- Cd2PCl, thin (11-20)-oriented layer, about 9 Å thick (on the ordered crystal's own axes), with Bi for the outermost P: HSE06@PBE calculated band gap Eg 1.35 eV